HfSeTe [P2/m], two-dimensional (2D) nanosheet, 1 monolayer
functional: PBE+D3(BJ)
mean nearest-neighbor separation: 2.742 angstrom
out-of-plane distance between the outermost atoms: 3.713 angstrom
lattice constant a: 3.807 angstrom
unit-cell parameter b: 6.600 angstrom

HfGeO4 [Cmmm], (100) surface, 9.8 Å film
functional: PBE
mean nearest-neighbor separation: 1.922 angstrom
vertical distance between the film's topmost and bottommost nuclei: 9.192 angstrom
shortest interatomic distance: 1.816 angstrom